Computed values

Compound	Space group	Functional	Result
LiCo2Mn3O8	Cm	r2SCAN meta-GGA	ΔH$_f$ -1.86 eV atom⁻¹
AgF$_7$Ir	Imma	r2SCAN meta-GGA	magnetic moment 0.20 μB/atom